| Formula | Space group | System | Theory | Remark | Net spin moment of the cell [μB] | Largest spin moment on one atom [μB] |
|---|---|---|---|---|---|---|
| Al$_2$PAs | P1 | neutral hydrogen at an interstitial site, calculated in a cell of 32 atoms | DFT (PBEsol) | doubtful: it relaxed to a cell whose proportions differ from the given one's by over 8% | 0.639 | 0.088 |